Q: What does PBEsol+D3 give for Al4CdSb2As2Se in Pm, monoclinic?
A: The median energy of optical excitations is 3.859 eV.